Simulation summary

The recoil ejection of O from the surface of bare bixbyite Y2O3(111) (momentum imparted along the outward normal to the topmost atom, O, held to the surface by 3 O-Y bonds, 1.94 nm² surface cell at 0 K) was studied in r2SCAN molecular dynamics (remark: not checked against measurements), where its Eth for recoil ejection equals 9.89 eV and its Eth(recoil)/E_removal(frozen atoms) equals 1.03.